Simulation summary

## SnCoGe (F-43m)
PBEsol+DMFT results
calculated electronic band gap: 0.0 eV

## Ti₂Mo₂Pt (I4/mmm)
PET-OMat-S (machine-learned potential) results
V/N: 16 Å³/atom

## InB₄P₃As₂ (R3m), under 6 GPa
MACE-MPA-0 (machine-learned potential) results
V/N: 14 Å³/atom

## TlInSeCl₆ (I-4), [001] axis strained uniaxially by -0.8%
HSE06 hybrid DFT results
calculated electronic band gap: 2.9 eV